K2PdF3Br (space group #38)
functional: RPA@r²SCAN
remark: doubtful: it includes the strain energy of another functional's geometry
formation energy from the elements: -2.1 eV per atom

V2Ir3Ga (space group P4/mmm)
functional: HSE06 hybrid DFT
formation energy from the elements: -0.6 eV per atom

InAsS (space group #11)
functional: AM05
formation energy from the elements: -0.3 eV per atom

BaSr2I6 (space group #166)
functional: rVV10
formation energy from the elements: -2.1 eV per atom

Tl2PtBr2Cl4 (space group #139)
functional: WC
formation energy from the elements: -1.0 eV per atom

Hf3Se2 (space group #139)
functional: vdW-DF2
formation energy from the elements: -0.8 eV per atom

Sn2Ge3Si3 (space group Amm2)
functional: HSE06 hybrid DFT
formation energy from the elements: 0.1 eV per atom

Cu2CdGeSe2S2 (space group #1)
functional: SOGGA
formation energy from the elements: -0.3 eV per atom

BaCaZnSe3 (space group #63)
functional: r2SCAN meta-GGA
formation energy from the elements: -1.8 eV per atom

Zr4PtCu (space group #97)
functional: GGA-PBEsol
formation energy from the elements: -0.5 eV per atom

ZrPt2SSe5 (space group #156)
functional: r²SCAN+D3(BJ)
formation energy from the elements: -0.8 eV per atom

Ba3As3P3N8O6 (space group #1)
functional: HSE06 hybrid DFT
formation energy from the elements: -1.3 eV per atom

B3 aluminum antimonide
functional: PBEsol+D3
formation energy from the elements: -0.1 eV per atom
observed: formation enthalpy -50.2 kJ/mol (cubic, 298 K)

ScTiAg4Al2 (space group P4/mmm)
functional: GGA-PBEsol
formation energy from the elements: -0.3 eV per atom

wolframite-type scandium niobate
functional: DFT-LDA
formation energy from the elements: -3.5 eV per atom

Fr2PIBr4 (space group #107)
functional: PET-MAD-S 1.6 (machine-learned potential)
formation energy from the elements: -1.3 eV per atom

Sr2CdP2 (space group #156)
functional: PET-OMat-S (machine-learned potential)
formation energy from the elements: -0.8 eV per atom

AlGa3N3P (space group #8)
functional: BEEF-vdW
formation energy from the elements: -0.4 eV per atom

dihafnium silicide (Hf2Si) (space group #140)
functional: GGA-PBEsol
formation energy from the elements: -0.8 eV per atom
observed: formation enthalpy -190 kJ/mol, or -0.65 eV/atom (298 K)

ZrSnC2 (space group #156)
functional: r2SCAN meta-GGA
formation energy from the elements: 0.1 eV per atom

Cr2Zn (space group #139)
functional: mBEEF
remark: not the ground state; doubtful
formation energy from the elements: 0.3 eV per atom

Sc2ZrAlC (space group #123)
functional: MS1
formation energy from the elements: -0.6 eV per atom

PbMn2O6 (space group #162)
functional: r2SCAN meta-GGA
remark: not the ground state
formation energy from the elements: -1.7 eV per atom

chalcopyrite silver gallium sulfide
functional: r²SCAN+D3(BJ)-ATM
formation energy from the elements: -0.7 eV per atom
observed: formation enthalpy -0.7846 eV/atom (298 K, EMF)